Crystal	Space group	System	Theory	Remark	Result
rhombohedral Al8MgSr3	No. 160	V(Mg)^{×} defect, 48-atom simulation cell	HISS	-	DOS within ~0.4 eV of EF 0.431 states/eV per atom
Al5P4Sb	I-4	(100) surface, 8.8 Å film	DFT-HSE06	-	surface energy per unit area 1.60 J/m^2
rhombohedral SrBaTe2	No. 160	(11-20) surface plane, 9.4 Å thick film	PET-MAD-S 1.6 (machine-learned potential)	-	surface energy per unit area 0.55 J/m^2
AlInCl6	-	Se(Cl) defect in a sheet, substitution level 1/24	TM	doubtful	ionization potential (IP) 7.33 eV
orthorhombic Sn2Ir2Ce	No. 67	La(Ce) defect, substitution level 1/6	SevenNet-0 (machine-learned potential)	-	substitution energy -0.31 eV
ScInN2	Pmc21	-	DFT-PBEsol	-	ε∞ (isotropic average) 6.690; isotropically averaged refractive index n(λ → ∞) 2.587
cubic NbFeF6	No. 225	V(Nb)^{×} defect, 32-atom simulation cell	optB88-vdW+U	-	DOS within ~0.4 eV of EF 0.297 states/eV per atom; degree of spin polarisation around EF -91.50 %; net spin magnetization integrated over the cell 17 μB; maximum local spin moment 4.200 μB
monoclinic CrCuGeS4	No. 12	-	DFT-PBEsol	doubtful: it relaxed to a cell whose proportions differ from the given one's by over 8%	maximum local spin moment 2.410 μB
trigonal Pb2MgSSe2	No. 156	(11-20) surface plane, 4.1 Å thick film	DFT-HSE06	-	surface energy per unit area 0.15 J/m^2
orthorhombic RbPS3	No. 71	V(S)^{×} defect (3-fold site), 40-atom cell, μi = μi(pure element)	rVV10	doubtful: it includes the strain energy of another functional's geometry	E_f 1.00 eV
Hf3Ti3AlIn	Pmm2	-	DFT-PBEsol	-	V/N 18.9 Å³ per atom
orthorhombic Pd3S	No. 63	(100) surface plane, 7.3 Å thick film	v2-sregTM	-	DOS within ~0.2 eV of EF 0.516 states/eV per atom
tetragonal ZnCa4Sr3	No. 123	-	DFT-HSE06	doubtful: it includes the strain energy of another functional's geometry	formation enthalpy -0.01 eV per atom
IrRhCoCu	P3m1	-	optB88-vdW	-	DOS within ~0.2 eV of EF 1.007 states/eV per atom; average vF 3.399 10⁵ m/s; degree of spin polarisation around EF 14.67 %; maximum local spin moment 1.760 μB
tetragonal Cu2SrB2O6	No. 140	Sc(Sr) defect, substitution level 1/4	PET-OMat-S (machine-learned potential)	not the ground state	substitution energy -0.04 eV
tetragonal Tl2TeCl4I2	No. 87	-	PET-OMat-S (machine-learned potential)	-	formation enthalpy -0.86 eV per atom
BaZnP	-	(010) film, about 12 Å thick (on the ordered crystal's own axes), with Cu for the outermost Zn	HSEsol	-	calculated VBM–CBM gap 0.85 eV
tetragonal Al3Fe4B2	No. 123	Pt(Fe) defect (14-fold site), substitution level 1/16	BLYP	doubtful: it includes the strain energy of another functional's geometry	substitution energy -0.12 eV
monoclinic Mn2MgCl6	No. 12	-	HISS	not the ground state	net magnetization 1.11 μB per atom
ZrTiPt2Si2	Pmc21	-	DFT (LDA)	doubtful: the average over energy may be far from the value at the Fermi level itself, and can even change the other way	DOS within ~0.4 eV of EF 0.398 states/eV per atom
tetragonal BiCu2La5	No. 140	Pb(Bi) defect, substitution level 1/4	optB88-vdW	doubtful: it includes the strain energy of another functional's geometry	substitution energy 0.68 eV
hexagonal BiIrY	No. 189	(10-10) surface plane, 13.1 Å thick film	DFT-r2SCAN	-	WF 3.22 eV
tetragonal Al2GaZr	No. 139	Al(Zr)^{×} defect, 36-atom simulation cell	DFT-HSE06	-	DOS within ~0.4 eV of EF 0.248 states/eV per atom
monoclinic Mo2W3S5Se5	No. 8	-	r2SCAN+D3(BJ)	-	V/N 19.3 Å³ per atom
Li3As	P63/mmc	neutral Li interstitial, 24-atom cell	DFT-PBEsol	doubtful	net spin magnetization integrated over the cell 0.259 μB; maximum local spin moment 0.005 μB
Cr3Si-type AlMo3	-	Nb(Al) defect, substitution level 1/8	optB88-vdW	-	DOS within ~0.4 eV of EF 0.514 states/eV per atom
monoclinic NiRuGeSi	No. 4	(001) surface plane, 4.6 Å thick film	DFT-r2SCAN	-	WF 4.50 eV
trigonal OsFeSrO6	No. 149	-	DFT-HSE06	doubtful	net magnetization 0.00 μB per atom
monoclinic Sc6O5	No. 12	-	SevenNet-l3i5 (machine-learned potential)	-	θD from elastic constants 574.0 K
In4Ga3As3Sb4	P1	Se substituting for As (next to 4 In), 1 in 6	DFT-r2SCAN	doubtful	substitution energy -0.06 eV
tetragonal SnGa2Te	No. 122	(110) surface plane, 13.1 Å thick film	DFT-HSE06	-	conduction band minimum below the vacuum level 3.82 eV
monoclinic RhY2Si2	No. 12	V(Rh)^{×} defect, 30-atom simulation cell	DFT-r2SCAN	-	mean outward NN displacement Δr around the defect 0.106 Å; maximum displacement of a host atom from its unrelaxed position 0.187 Å